Calculated properties

compound & space group & method & N(E) within ~0.2 eV of EF [states/eV per atom] \\
\hline
zinc blende GaBi & #216 & DFT-PBEsol & 0.095 \\